DFT results

formula  symmetry  method  result
(2 2 1) tetragonal TaNb₂B₂ surface  P4/mbm  r2SCAN  surface energy per unit area 3.37 J/m²
tetradymite (Bi2Te2S)  R-3m  r²SCAN+D4  magnetization M 0.00 μB per atom